Formula & Case & Method & Electron affinity [eV] \\
\hline
GeO2Sn & free-standing 2D crystal & WC & 2.54 \\